We ran r2SCAN on r2SCAN+rVV10 geometries on a C atom (in C2H3O; bonded to O and C, and to O of the surface) of reacted acetic acid (split into C2H3O (on Ir and O) and OH (on Ir)) on Ir(111) slab with a p(2×2) array of O adatoms in threefold fcc positions (¼ monolayer) (adsorption density 0.98 nm⁻²) (remark: other products may be lower) and found that its ground-state Bader charge of C is 1.60 e, its atoms-in-molecules (AIM) charge on C with the core vacancy present and its charge counted is 0.41 e and its core-hole-induced increase in the adsorbate's Bader electron count (overestimates CT) is 1.31.
We ran HSE06-D3//r2SCAN+rVV10 on SiI4 adsorbed on fluorinated monoclinic HfO2(-111), with 18.3 F per nm² (coverage 0.76 per nm², intact) (remark: not checked against measurements; the surface is metastable, as it has a lower form) and found that its E<sub>slab</sub>+ads − E<sub>slab</sub> − E<sub>ads</sub>,free is -0.90 eV.
When gaseous InMe(PH3) (name: methyl(phosphine)indium) is calculated with ωB97M-V//ωB97X-D3(BJ), the ground-state spin multiplicity (2S + 1) is 1.
We ran rev-vdW-DF2 on the reaction 5/2 AlH3(N(CH3)3)(g) + 1/3 [MoF5]3(g) → Mo(s) + 5/2 AlHF2(g) + 5/2 N(CH3)3(g) + 5/2 H2(g) (remark: this method missed its lab check, putting depositions too far uphill) and found that its ΔE<sub>elec</sub> of reaction is -4.10 eV, its reaction free energy ΔG(T = 200 °C, p<sub>i</sub> = 1 bar for each gas) is -7.47 eV, its reaction free energy ΔG(T = 300 °C, p<sub>i</sub> = 1 bar for each gas) is -8.11 eV and its reaction free energy ΔG(T = 400 °C, p<sub>i</sub> = 1 bar for each gas) is -8.75 eV.
When a tetragonal P4mm PbTiO<sub>3</sub>(001) ferroelectric capacitor with Pt(001) electrodes under short-circuit boundary conditions (17 cation planes thick, ending in PbO, fcc Pt strained to fit the film, single domain, with Ba in place of all the outermost cations at its top interface, polarized toward the top interface) is calculated with RPBE on r2SCAN+rVV10 geometries (remark: not checked against measurements; carriers spilled into the film in r2SCAN+rVV10, so barriers and fields reflect a pinned band edge, not the interface), the out-of-plane electric field E<sub>z</sub> inside the film (negative if antiparallel to P) is -3.5 MV/cm.
We ran HSE06//r2SCAN+rVV10 on the reaction HF(g) → HF(surface, split or whole) on rearranged NH<sub>2</sub>- and NH-terminated amorphous Si<sub>3</sub>N<sub>4</sub> surface at an adsorbed HF coverage of 1.7 nm⁻² (surface area of 1.16 nm² per cell) (remark: not checked against measurements; a rebuilt layer, which a real surface needn't reach; its edge-sharing tetrahedra may be unusually reactive; one patch of a glass that a learned potential made) and found that its mean energy of reaction for building up this coverage from zero is -2.46 eV and its avg. reaction energy, initial coverage 0.9 nm⁻², final coverage as stated is -2.32 eV.
When 1,3-dimethylimidazol-2-ylidene adsorbed on bare W(110) (1.13 nm² cell) is calculated with r2SCAN+rVV10, the d<sub>min</sub>(C_molecule–W_surface) is 2.11 angstrom, the d<sub>min</sub>(N_molecule–W_surface) is 2.10 angstrom, the greatest lengthening of any carbon–carbon bond in the molecule upon adsorption is 8 % and the net molecular charge in the adsorbed state (Bader partitioning) is -1.21 e.
When Si dangling bond with two N and one O back bonds near the Si(001)/Si<sub>4</sub>O<sub>5</sub>N<sub>2</sub> interface (4.1 Å into the amorphous Si4O5N2 from interface 1, total charge 0, reaction: Si-H + H′2 → Si-H′ + HH′) is calculated with r2SCAN+rVV10 + transition-state theory with a kT/h prefactor (remark: one path at one site in one model; not checked against measurements), the log10 of the ZPE-corrected forward rate constant in s⁻¹ at 125 °C is -11.7, the log10 of the ZPE-corrected forward rate constant in s⁻¹ at 400 °C is -1.4, the log10 of the ZPE-corrected reverse rate constant in s⁻¹ at 125 °C is -25.7 and the log10 of the ZPE-corrected reverse rate constant in s⁻¹ at 400 °C is -9.7.
We ran r²SCAN on an O atom (bonded to 1 In, 1 Ga and 1 Zn at 1.82 to 2.09 Å) in a-InGaZnO<sub>4</sub> (low density, 5.53 g/cc) (quenched sample no. 5, free of defects) (remark: such values missed their lab check; a learned potential made the glass) and found that its ¹⁷O quadrupolar coupling constant C_Q is 4.17 MHz and its quadrupolar asymmetry parameter η<sub>Q</sub> is 0.80.
We ran ωB97M-V//ωB97X-D3(BJ) on gaseous Ru(dmbd)(CO) (name: carbonyl(2,3-dimethylbutadiene)ruthenium) (remark: not checked against measurements) and found that its vertical ionization energy is 7.29 eV, its adiabatic ionization potential is 6.62 eV, its EA (vertical) is 0.37 eV, its adiabatic electron affinity E<sub>ea</sub> is 0.70 eV and its vertical electron detachment energy of the anion is 0.92 eV.
We ran r2SCAN+rVV10 on the reaction Si-O + HBr → Si-Br + H-O of one molecule with one Si-O bond in organosilicate glass (SiCOH) with CH2 as a quarter of its bridges (modelled as Si32C16O48H32) (at one 1.63 Å bond picked for a low transition state, with the attacked Si bonded to 3 O and 1 C, and the leaving O to 2 Si at an angle of 130° to the bond, in the product) (remark: the glass is a bond-switching model; the attacked bond doesn't fully break) and found that its Bader charge on the attacked Si atom is 3.02 e, its Bader effective charge of the departing O atom is -1.54 e, its Bader charge q of the Br from the incoming molecule is -0.68 e and its q<sub>Bader</sub>(transferred H) is 0.68 e.
We ran rev-vdW-DF2//r2SCAN+rVV10 on the reaction OH(surface) + HF(g) → F(surface) + H2O(g) on α-cristobalite SiO<sub>2</sub>(101) featuring 4.9 non-geminal silanols per nm², after F-for-OH exchange of 2.5 per nm² (surface area of 1.63 nm² per cell) (remark: not checked against measurements) and found that its mean energy of reaction for building up this coverage from zero is -0.31 eV and its avg. reaction energy, initial coverage 1.2 nm⁻², final coverage as stated is -0.31 eV.